Calculated properties

r2SCAN predicts that AuPd4La2Sb3 [P-4m2] has a plasma energy ħω_p of 3.56 eV, a Fermi velocity vF (rms) of 5.53 ×10⁵ m/s, a product of electrical resistivity ρ and carrier mean free path λ of 22.6 ×10⁻¹⁶ Ω m², a ħω_p,min of 2.15 eV, a largest principal plasma frequency of 4.08 eV and a ρ0λ along the best axis of 17.4 ×10⁻¹⁶ Ω m².
r²SCAN+rVV10 predicts that OsRb2O3 [P63/m] has an Os spin moment magnitude (with SOC) of 0.68 μ_B and an O spin moment magnitude (with SOC) of 0.18 μ_B.
r²SCAN+U+rVV10 gives Fe2KI8 [C2/m] a main component Vzz of the EFG tensor at K of -0.98 ×10²¹ V/m², a K quadrupolar asymmetry parameter ηQ of 0.21, a K quadrupolar coupling magnitude of 1.42 MHz, a frequency of the uppermost K NQR line of 0.717 MHz, a main component Vzz of the EFG tensor at Fe of 4.54 ×10²¹ V/m² and a Fe quadrupolar asymmetry parameter ηQ of 0.55.
r²SCAN+rVV10 predicts that SrBiSb2 [P4/mmm] has a volume per atom of 29.7 Å³ per atom.
r2SCAN gives SnMgY2O6 [R3] a stiffness coefficient c15 of 2.2 GPa.
r2SCAN gives Sr5MgZn4 [P4/mmm] a formation energy from the elements of -0.14 eV/atom.
r²SCAN+rVV10 predicts that PaPb2Ag3Se6 [C2/m] has a volume per atom of 24.8 Å³ per atom.
r2SCAN predicts that RuCo3Ta2 [P63/mmc] has a formation energy from the elements of -0.14 eV/atom.
r²SCAN+rVV10 predicts that YKFr2At6 [Fm-3m] has an average atomic basin volume of francium from Bader analysis of 53.2 Å3, an average atomic basin volume of potassium from Bader analysis of 20.2 Å3, an average atomic basin volume of yttrium from Bader analysis of 16.2 Å3 and an average atomic basin volume of astatine from Bader analysis of 63.1 Å3.
HSE06 predicts that PuHg3S2Cl6 [C2/m] has a calculated bandgap of 2.09 eV.
r²SCAN+U+rVV10 gives RbLiFe2I8 [P-3] an electron effective mass of 11.00 mₑ.
r2SCAN gives BeSr2P2 [Cmc21] a stiffness coefficient c44 of 31.4 GPa, a stiffness coefficient c55 of 32.8 GPa and a stiffness coefficient c66 of 40.7 GPa.